First-principles data

Q: What does PBEsol ΔSCF on r2SCAN+rVV10 geometries give for a surface Ir atom (bonded to 9 Ir, and to W of the adsorbate; 0.1 Å above the adsorbate-free surface's top heavy atom) beside the adsorbed product of the step WCl5 → WCl4* + Cl* on bare (111)-oriented iridium surface (θ = 0.98 nm⁻²) (remark: its lab check passed, but had no case like this; the product may have lower forms)?
A: The BE(Ir 4f7/2) relative to the Fermi edge with single-line experimental calibration is 60.80 eV and the Ir 4f7/2 BE shift from the substrate signal is 0.00 eV.